First-principles data

At the PBEsol + non-self-consistent spin-orbit coupling on rescaled r2SCAN geometries level, a free-standing 0.74 nm diameter [2-1-10] nanowire of Re (P63/mmc) (8 atoms per repeat) (remark: partly reconstructed from the ideal cut) shows a N(E_F) of 0.960 states/(eV atom).
According to r2SCAN on PBEsol geometries, randomly distributed Ir_Mo substitutional defects in Mo (#229) (N_defects/N_sites = 12.0/100) has a N(E_F) of 0.72 states/(eV atom).
According to LDA on PBEsol geometries, randomly placed I atoms on Ru sites in Ru (P63/mmc) (6.2 per 100 lattice sites) has a N(E_F) of 0.88 states/(eV atom).
At the r2SCAN meta-GGA level, a free-standing [100] NW (diameter 2.1 nm) of intermetallic PtAl (#198) (116-atom Al58Pt58 repeat unit) shows a N(E_F) of 0.339 states/(eV atom).
At the DFT (PBEsol) level, randomly placed Ta atoms on Rh sites in Rh (Fm-3m) (2.9 per 100 lattice sites) shows a N(E_F) of 1.2 states/(eV atom).
At the RPBE on rescaled r2SCAN geometries level, a suspended (111)-oriented film, 0.71 nm in thickness, of Ag (#225) (3 layers of atoms, upper face decorated with ordered fluorine adatoms at an areal density of 6.9 nm⁻²) shows a Fermi-level DOS normalized per conductor atom of 0.275 states/(eV atom).
At the r2SCAN meta-GGA level, a free-standing 0.87 nm thick (111) film of TiSi2 (Fddd) (with a the shortest axis and c the longest, 14 atomic layers, both faces Si-terminated and cut 0.28 Å above the next Si layer, with 4.4 F atoms/nm² adsorbed in an ordered layer on the top face) shows a Fermi-level DOS normalized per conductor atom of 0.356 states/(eV atom).
According to DFT (PBEsol), randomly distributed Nb_Cu substitutional defects in Cu (#225) (N_defects/N_sites = 12.0/100) has a N(E_F) of 0.49 states/(eV atom).